| compound | system | theory | distance between the germanium solute and its closest molybdenum neighbor [angstrom] | Bader charge of the germanium solute [e] | Voronoi volume of the Ge solute [Å³] |
|---|---|---|---|---|---|
| sigma-9 (221)[1-10] symmetric tilt grain boundary in bcc Mo containing Ge | site of lowest segregation energy, one solute atom per 0.89 nm² | r²SCAN | 2.44 | -0.72 | 14.7 |